Relaxed structures from a DFT study of an O vacancy near the interface of HfO2 on Ge(001)

They can include metastable forms and reference structures, such as a clean host or a free molecule. Learned potentials proposed many of the starting structures, and made any amorphous part.

A reaction's end (Ge88H5Hf37O85, charge +1), relaxed in HSE06:
215
Lattice="11.3521 0 0 0 11.3521 0 -0.0988 -0.4446 27.7928" pbc="T T T"
Ge 11.072 8.842 0.429
Ge 0.422 2.494 0.496
Ge 8.185 5.543 0.532
Ge 5.883 7.97 0.496
Ge 2.714 0.068 0.588
Ge 8.747 0.026 0.674
Ge 5.147 3.271 0.68
Ge 3.345 5.046 0.681
Ge 9.841 7.061 1.668
Ge 7.092 9.822 1.712
Ge 4.237 1.398 1.936
Ge 1.325 9.934 1.94
Ge 10.115 1.442 2.045
Ge 1.504 4.127 1.965
Ge 4.241 6.929 1.967
Ge 6.97 4.132 2.057
Ge 11.313 5.646 3.15
Ge 8.502 8.448 3.236
Ge 5.69 11.249 3.204
Ge 2.791 8.449 3.253
Ge 8.534 2.782 3.355
Ge 0.033 -0.055 3.482
Ge 2.818 2.704 3.451
Ge 5.674 5.632 3.473
Ge 7.108 1.289 4.685
Ge 9.94 4.268 4.708
Ge 1.38 7.009 4.655
Ge 9.896 9.837 4.734
Ge 4.249 9.872 4.675
Ge 4.244 4.164 4.799
Ge 7.114 7.09 4.769
Ge 1.432 1.346 4.892
Ge 8.5 -0.084 6.14
Ge 5.706 2.73 6.125
Ge 2.799 5.615 6.116
Ge -0.012 8.42 6.108
Ge 5.659 8.484 6.147
Ge 2.881 -0.094 6.2
Ge -0.021 2.825 6.175
Ge 8.527 5.661 6.161
Ge 7.099 4.188 7.532
Ge 4.215 7.036 7.532
Ge 1.406 9.825 7.544
Ge 4.305 1.35 7.588
Ge 9.9 1.367 7.553
Ge 1.423 4.229 7.581
Ge 9.945 7.058 7.59
Ge 7.096 9.884 7.57
Ge -0.016 -0.082 8.931
Ge 5.64 5.6 8.927
Ge 5.715 -0.064 8.997
Ge 2.867 2.796 8.962
Ge 8.515 2.809 8.977
Ge 0.011 5.643 8.984
Ge 2.802 8.422 8.98
Ge 8.526 8.492 8.994
Ge 1.417 1.347 10.299
Ge 7.065 7.036 10.312
Ge 4.257 9.848 10.332
Ge 7.117 1.382 10.396
Ge 4.246 4.226 10.43
Ge 9.97 4.219 10.379
Ge 1.376 7.048 10.452
Ge 9.949 9.904 10.454
Ge 2.846 -0.058 11.684
Ge 0.05 2.756 11.742
Ge 8.535 5.693 11.713
Ge 5.628 8.403 11.743
Ge 5.692 2.778 11.806
Ge 8.571 0.043 11.85
Ge 2.751 5.596 11.86
Ge -0.002 8.48 11.923
Ge 4.17 1.38 13.146
Ge 7.285 4.124 13.104
Ge 7.042 9.93 13.058
Ge 4.188 7.005 13.229
Ge 1.526 9.936 13.226
Ge 10.041 1.44 13.297
Ge 1.33 4.173 13.287
Ge 9.898 7.022 13.314
Ge 5.895 5.661 14.29
Ge 5.468 -0.192 14.433
Ge 10.816 5.126 14.525
Ge 8.184 8.367 14.508
Ge 0.321 0.177 14.617
Ge 2.627 2.566 14.649
Ge 9.11 3.33 14.582
Ge 3.134 8.728 14.644
O 6.779 7.225 14.703
O 4.324 10.002 15.225
O 1.47 1.349 15.437
H 6.276 0.454 15.575
H 10.958 10.841 15.778
O 5.834 5.22 16.001
H 11.249 5.409 15.952
O 3.476 2.845 16.132
O 2.525 8.43 16.247
O 8.024 8.823 16.225
O 8.662 3.027 16.268
O 2.939 5.625 16.385
O 8.446 5.946 16.718
Hf 6.581 7.109 16.848
O 11.254 7.93 17.12
O 4.96 8.088 17.156
O 4.248 0.509 17.313
O 5.737 3.05 17.497
Hf 7.479 4.181 17.476
Hf 1.781 6.858 17.47
O 1.971 10.64 17.511
O 7.959 0.551 17.569
Hf 3.949 4.397 17.559
Hf 3.979 9.79 17.551
Hf 2.364 1.319 17.692
O 10.039 10.88 17.838
Hf 6.1 1.118 17.957
O 0.194 5.659 17.995
O 2.17 3.334 18.12
Hf 8.183 9.856 18.079
Hf 0.274 9.631 18.166
O 6.063 10.274 18.216
Hf 9.753 6.788 18.298
O 5.827 5.638 18.357
Hf 9.693 1.515 18.496
O 7.626 7.716 18.517
O 0.482 1.243 18.573
O 2.787 5.687 18.908
O 8 2.748 18.974
O 10.405 3.429 18.988
O 8.302 5.266 18.995
O 1.82 8.298 18.978
O 9.797 8.745 19.049
Hf 0.843 4.226 19.305
O 3.925 9.845 19.566
O 2.841 1.101 19.718
O 5.685 0.975 19.853
O 4.205 3.755 19.854
Hf 6.766 6.426 19.94
O 7.827 10.333 20.046
O 0.332 10.229 20.11
O 10.18 6.163 20.243
O 9.982 1.12 20.453
Hf 8.994 3.99 20.482
O 6.017 8.179 20.529
Hf 5.756 10.24 20.508
Hf 0.969 0.831 20.622
O 1.203 2.823 20.839
Hf 2.455 9.036 20.822
Hf 4.383 2.085 20.895
Hf 3.38 5.41 20.862
O 1.207 5.4 21.011
Hf 9.579 10.285 21.048
O 7.797 5.39 21.355
O 3.343 7.329 21.4
O 5.349 5.786 21.458
O 10.421 3.768 21.891
O 2.017 10.796 21.935
Hf 10.969 6.746 21.988
O 9.536 8.524 21.995
O 4.207 9.529 22.015
O 8.033 2.962 22.062
O 5.455 0.28 22.208
O 0.886 8.325 22.151
O 10.912 -0.097 22.389
O 8.397 0.066 22.423
Hf 5.203 7.747 22.426
O 3.203 1.703 22.47
O 5.32 3.119 22.476
O 3.014 4.321 22.5
Hf 0.987 3.855 22.64
Hf 9.659 1.804 22.787
Hf 6.749 4.455 22.802
O 6.787 9.162 22.785
Hf 3.666 -0.155 23.272
O 9.54 6.4 23.407
O 6.766 6.648 23.402
O 0.337 2.05 23.455
O 0.64 5.686 23.518
Hf 0.6 9.894 23.478
Hf 8.385 8.164 23.737
Hf 6.806 -0.233 23.755
Hf 3.847 3.169 23.968
O 4.611 7.478 24.334
O 2.447 9.86 24.276
O 9.521 3.379 24.433
O 10.344 9.063 24.465
O 4.997 10.402 24.61
O 9.296 0.976 24.654
O 6.721 1.589 24.745
O 1.891 3.68 24.67
O 4.892 4.705 24.719
O 7.367 4.504 24.764
O 3.127 1.382 24.909
O 7.98 9.87 24.948
Hf 9.362 5.336 25.113
O 0.304 -0.152 25.157
Hf 1.155 1.708 25.275
Hf 6.066 6.272 25.31
Hf 1.461 5.718 25.45
O 8.113 6.966 25.498
Hf 3.676 8.86 25.562
Hf 9.72 10.627 25.623
Hf 8.231 2.42 25.655
O 2.177 7.522 25.662
O 11.013 5.718 26.161
O 11.214 2.485 26.665
O 5.22 7.793 26.657
O 2.629 4.976 26.915
H 0.272 8.034 26.897
O 8.499 0.589 27.006
O 8.633 4.118 26.966
H 5.521 2.446 27.054
O 3.375 9.957 27.219
O 1.58 0.898 27.592
O 6.695 6.059 27.625
O 9.857 9.78 27.609

A reaction's end (Ge88H5Hf37O85, charge +1), relaxed in HSE06:
215
Lattice="11.3521 0 0 0 11.3521 0 -0.0988 -0.4446 27.7928" pbc="T T T"
Ge 0.411 2.51 0.525
Ge 5.86 7.988 0.496
Ge 11.075 8.838 0.453
Ge 2.703 0.083 0.597
Ge 8.156 5.569 0.555
Ge 8.748 0.012 0.722
Ge 5.141 3.284 0.688
Ge 3.333 5.059 0.681
Ge 9.835 7.065 1.688
Ge 7.081 9.816 1.732
Ge 4.237 1.404 1.941
Ge 1.505 4.138 1.983
Ge 4.234 6.936 1.975
Ge 1.325 9.941 1.954
Ge 10.118 1.444 2.071
Ge 6.96 4.139 2.075
Ge 11.311 5.65 3.168
Ge 5.688 11.254 3.217
Ge 8.498 8.449 3.255
Ge 2.792 8.455 3.267
Ge 8.533 2.789 3.371
Ge 0.04 -0.051 3.502
Ge 2.822 2.708 3.461
Ge 5.666 5.64 3.487
Ge 7.111 1.289 4.697
Ge 9.945 4.268 4.726
Ge 1.382 7.013 4.667
Ge 9.899 9.84 4.745
Ge 4.254 9.872 4.689
Ge 4.245 4.165 4.812
Ge 7.115 7.087 4.785
Ge 1.442 1.348 4.906
Ge 5.711 2.731 6.135
Ge 2.801 5.615 6.127
Ge -0.008 8.425 6.118
Ge 2.888 -0.095 6.214
Ge 8.507 -0.085 6.152
Ge -0.013 2.823 6.19
Ge 8.532 5.66 6.176
Ge 5.665 8.483 6.163
Ge 7.108 4.181 7.544
Ge 4.223 7.029 7.543
Ge 4.317 1.346 7.597
Ge 9.91 1.361 7.566
Ge 1.432 4.228 7.595
Ge 9.953 7.061 7.597
Ge 1.414 9.823 7.556
Ge 7.111 9.875 7.585
Ge -0.008 -0.088 8.946
Ge 5.652 5.592 8.939
Ge 5.732 -0.066 9.003
Ge 2.881 2.791 8.97
Ge 8.526 2.804 8.989
Ge 0.017 5.646 8.989
Ge 2.812 8.415 8.987
Ge 8.541 8.485 9.014
Ge 1.43 1.346 10.304
Ge 7.084 7.015 10.329
Ge 4.277 9.839 10.327
Ge 7.138 1.369 10.409
Ge 4.269 4.209 10.445
Ge 9.983 4.219 10.382
Ge 1.386 7.042 10.459
Ge 9.961 9.897 10.476
Ge 2.854 -0.081 11.672
Ge 0.053 2.752 11.74
Ge 8.545 5.663 11.743
Ge 5.645 8.393 11.741
Ge 5.725 2.763 11.829
Ge 8.607 0.06 11.874
Ge 2.769 5.585 11.855
Ge 0.032 8.483 11.938
Ge 4.185 1.35 13.13
Ge 7.065 9.924 13.051
Ge 7.326 4.08 13.168
Ge 4.199 6.997 13.219
Ge 1.491 10.006 13.238
Ge 10.16 1.369 13.321
Ge 1.353 4.157 13.277
Ge 9.924 7.007 13.314
Ge 5.895 5.635 14.291
Ge 5.476 -0.222 14.43
Ge 10.84 5.103 14.523
Ge 8.19 8.343 14.497
Ge 2.653 2.54 14.623
Ge 9.191 3.248 14.624
Ge 3.109 8.736 14.584
O 6.79 7.196 14.716
Ge 0.261 0.046 14.861
O 4.355 9.948 15.229
O 1.528 1.349 15.45
H 6.28 0.435 15.576
H 11.285 5.408 15.942
O 5.837 5.204 16.018
O 3.554 2.82 16.092
O 2.53 8.372 16.193
O 8.014 8.797 16.227
O 2.975 5.558 16.326
O 8.819 2.969 16.377
H 10.278 10.987 16.47
O 8.459 5.919 16.735
Hf 6.592 7.084 16.846
O -0.062 7.834 17.095
O 4.946 8.004 17.206
O 4.266 0.473 17.289
Hf 1.817 6.772 17.405
O 2.005 10.626 17.412
O 10.122 10.813 17.429
O 5.8 3.007 17.483
Hf 7.525 4.173 17.496
Hf 4.006 4.362 17.513
Hf 3.975 9.728 17.514
O 8.005 0.511 17.631
Hf 2.393 1.312 17.576
Hf 6.098 1.064 17.938
O 0.203 5.609 18.034
O 2.226 3.307 18.073
Hf 0.399 9.534 18.082
Hf 8.162 9.812 18.069
O 6.068 10.23 18.145
Hf 9.712 1.599 18.328
Hf 9.786 6.801 18.298
O 0.476 1.272 18.427
O 5.885 5.595 18.375
O 7.654 7.708 18.529
O 1.952 8.257 18.846
O 2.823 5.647 18.859
O 9.84 8.858 18.926
O 8.03 2.748 19.001
O 8.345 5.262 19.021
O 10.41 3.413 19.066
Hf 0.895 4.157 19.276
O 3.929 9.872 19.542
O 2.82 1.1 19.675
O 5.662 0.951 19.833
O 4.213 3.747 19.843
Hf 6.787 6.432 19.952
O 0.655 10.144 19.97
O 7.737 10.298 20.046
O 9.97 0.81 20.128
O 10.179 6.325 20.256
Hf 0.922 0.778 20.497
Hf 8.962 3.97 20.509
O 5.994 8.176 20.526
Hf 5.707 10.242 20.529
O 1.151 2.762 20.841
Hf 3.376 5.424 20.824
Hf 2.439 9.084 20.758
Hf 4.343 2.072 20.863
O 1.203 5.355 20.96
Hf 9.348 10.446 21.2
O 7.8 5.403 21.377
O 3.321 7.34 21.355
O 5.342 5.794 21.464
O 10.398 3.72 21.923
O 1.994 10.844 21.938
Hf 10.959 6.817 22.004
O 9.521 8.599 22.011
O 4.17 9.549 22.004
O 8.011 2.991 22.096
O 0.883 8.373 22.143
O 5.415 0.303 22.226
O 10.907 0.024 22.298
Hf 5.157 7.764 22.404
O 8.338 0.217 22.489
O 3.178 1.739 22.468
O 5.316 3.111 22.457
O 3.015 4.332 22.465
Hf 1.006 3.854 22.618
Hf 6.693 4.496 22.814
O 6.773 9.242 22.752
Hf 9.639 1.953 22.959
Hf 3.615 -0.119 23.269
O 9.534 6.447 23.426
O 6.753 6.732 23.385
Hf 0.584 9.974 23.422
O 0.64 5.686 23.484
O 0.304 2.129 23.559
Hf 8.357 8.202 23.727
Hf 6.715 -0.216 23.821
Hf 3.848 3.186 23.941
O 4.584 7.519 24.321
O 2.409 9.875 24.264
O 10.339 9.118 24.439
O 9.437 3.391 24.496
O 4.9 4.757 24.62
O 4.958 10.43 24.624
O 1.919 3.707 24.666
O 9.322 0.998 24.753
O 6.723 1.604 24.828
O 7.334 4.611 24.757
O 3.135 1.394 24.903
O 7.971 9.912 24.944
O 0.303 -0.12 25.147
Hf 9.306 5.383 25.131
Hf 1.17 1.732 25.326
Hf 6.051 6.323 25.294
Hf 1.441 5.714 25.439
O 8.092 7.032 25.504
Hf 3.621 8.864 25.563
O 2.148 7.521 25.659
Hf 9.736 10.617 25.652
Hf 8.227 2.373 25.787
O 10.989 5.717 26.141
O 11.199 2.51 26.694
O 5.188 7.818 26.656
O 2.617 4.989 26.911
H 0.265 8.031 26.915
O 8.595 4.141 26.982
O 8.474 0.593 27.064
H 5.526 2.465 27.062
O 3.333 9.976 27.205
O 1.572 0.921 27.598
O 6.68 6.085 27.62
O 9.857 9.783 27.626
